Computed values

| Formula | System | Theory | Remark | ΔHr at 298 K [eV] |
|---|---|---|---|---|
| reaction W((CH3)3CN)2(N(CH3)2)2(g) + 12 HCHO(g) → W(s) + 6 C2H2(g) + 12 CO(g) + 21 H2(g) + 2 N2(g) | - | ωB97M-V with measured sublimation enthalpies | this method missed its lab check | 16.95 |
| reaction Cu(hfac)(vtms)(g) + 3/2 (CH3)3CNH2(g) → Cu(s) + 1/2 Hhfac(g) + vtms(g) + 3/2 CH3C(CH2)CH3(g) + 3/2 HCN(g) + CO(g) + 3 HF(g) | Hhfac: hexafluoroacetylacetone (enol), hfac: hexafluoroacetylacetonate, vtms: vinyltrimethylsilane, SiC5H12 | ωB97M(2) with measured sublimation enthalpies | the same calculation in ωB97M-V missed its lab check | 2.93 |
| reaction 1/2 [ScCl3]2(g) + 4 SiH4(g) → ScSi(s) + 3 SiH3Cl(g) + 7/2 H2(g) | - | ωB97M(2) with measured sublimation enthalpies and rev-vdW-DF2's formation energy of the solid | the same calculation in ωB97M-V missed its lab check | 1.04 |
| the reaction Rh(C2H4)2Cp(g) + 5/2 N2H4(g) → Rh(s) + 2 C2H4(g) + 5 HCN(g) + 5 H2(g) | - | CCSD(T) with measured sublimation enthalpies | - | 3.07 |